Formula; System; Theory; Remark; Result
CHC on the Si-terminated C49-TiSi2(021) surface (a < c < b); -; optB88-vdW//rev-vdW-DF2; the same calculation in rev-vdW-DF2 missed its lab check; formation energy relative to CH4(g) and H2(g) 2.60 eV
acetylacetonate species RuO(acac) adsorbed on the (10-15) face of ruthenium; acac: acetylacetonate; r²SCAN+rVV10//rev-vdW-DF2; the same calculation in rev-vdW-DF2 missed its lab check; formation energy taking Ru(s), CH4(g), H2O(g) and H2(g) as the reference states 3.36 eV